First-principles data

CeFe8Ni4 [I4/mmm] was studied in r²SCAN, where its volume per atom equals 13.0 Å3/atom.
SrCO3 [R3m] was studied in an optimally tuned hybrid (PBE-based), where its tuned fraction of short-range exact exchange equals 42.1 % and its WF spread Ω for the orbital used to tune the hybrid equals 2.90 Å².